{"compound": "WMoSeTe3", "space_group": "P3m1", "system": "+2.25% shear strain between [11-20] and [1-100]", "method": "HSE06@PBE", "theoretical band-gap energy [eV]": 1.1}
{"compound": "LiAg3Pd2H4", "space_group": "Amm2", "system": "uniaxial strain ∥ [100]: +2%", "method": "DFT-PBE", "theoretical band-gap energy [eV]": 0.0}
{"compound": "Pb5As", "space_group": "R32", "method": "DFT-PBEsol", "theoretical band-gap energy [eV]": 0.0}
{"compound": "Ba3ZrTi2O9", "space_group": "Pmm2", "system": "under 3 GPa", "method": "DFT-r2SCAN", "theoretical band-gap energy [eV]": 2.6}
{"compound": "Ag2CuIn", "space_group": "I-4m2", "method": "DFT-PBEsol", "theoretical band-gap energy [eV]": 0.0}
{"compound": "K2SeBr6", "space_group": "Fm-3m", "system": "-2% uniaxial strain along [111]", "method": "HSE06@PBE", "theoretical band-gap energy [eV]": 2.4}
{"compound": "In2GaAlO6", "space_group": "P-6m2", "system": "at 3 GPa", "method": "HSE06@PBE", "theoretical band-gap energy [eV]": 3.3}
{"compound": "InGaPAs", "space_group": "R3m", "system": "-0.75% biaxial strain in the (0001) plane", "method": "PBE0@PBE", "theoretical band-gap energy [eV]": 1.5}